DFT (r2SCAN) gives Pd at infinite dilution in awaruite (Ni$_{3}$Fe) (remark: it replaces Ni; with a chemical potential of -0.16 eV for the replaced atom) a heat of solution from its element of 0.14 eV.
DFT (r2SCAN) predicts that Fe at infinite dilution in Ir$_{3}$RuO$_{8}$ (space group Immm) (remark: it replaces Ru; with a chemical potential of -1.47 eV for the replaced atom) has a heat of solution from its element of -1.91 eV.
DFT (r2SCAN) gives a dilute Mn solute in Yb3Pd (space group Pnma) (remark: it replaces Pd; with a chemical potential of -2.06 eV for the replaced atom) a heat of solution from its element of 0.38 eV.
DFT (r2SCAN) gives Sn at infinite dilution in hexagonal ZrP (remark: it replaces P; with a chemical potential of -2.41 eV for the replaced atom) a heat of solution from its element of 0.06 eV.